Calculated properties

amorphous InGaZnO$_4$ surface carrying 6.9 × 10¹⁴ OH/cm², band of the antisymmetric Mo-O stretch of O bonded to Mo (one mode per cell) at the reacting site before the step O-H* + O-MoO2Cl* → (O)2MoO2* + HCl (earlier: MoO2Cl2 binds at O-H and loses Cl as HCl), 1.2 nm² cell by GGA-PBEsol (remark: not checked against measurements; one small patch, and a learned potential made the glass; rough, from few k-points) => in-plane IR intensity per cell (x + y) 460 km/mol
amorphous SiO$_2$ surface carrying 4.1 × 10¹⁴ OH/cm², band of the bend of OH bonded to Si (mixed with the motion of the slab's own bonds; the 3rd highest in wavenumber of 3 such; one mode per cell) at the reacting site before the step O-H* + Hf(NEtMe)4 → O-Hf(NEtMe)3* + HNEtMe, 1.5 nm² cell by r²SCAN+rVV10 (remark: not checked against measurements; one small patch, and a learned potential made the glass; less sure, as it couples to atoms that were held) => infrared band strength per cell for out-of-plane polarisation 14 km/mol
otherwise H-covered Si(110), band of the bend of GeH bonded to Ge and two Si (2 modes per cell) at the reacting site before the step GeH3* → GeH* + H2(g) (at two bonded surface atoms (Ge-GeH3 and Ge-H)), 1.3 nm² cell by r²SCAN+rVV10 (remark: not checked against measurements) => infrared band strength per cell for out-of-plane polarisation 1.6 km/mol
pristine β-Ga$_2$O$_3$(010), band of the skeletal bend at Si bonded to three C and O (mixed with the antisymmetric Ga-O stretch of O bonded to two Ga and Si; skeletal bend at N bonded to two C and two Ga; one mode per cell) at the reacting site after the step SiMe3(NMe2) → SiMe3* + NMe2*, 1.4 nm² cell by r²SCAN+rVV10 (remark: not checked against measurements; the product may have lower forms) => infrared band strength per cell for out-of-plane polarisation 0.0 km/mol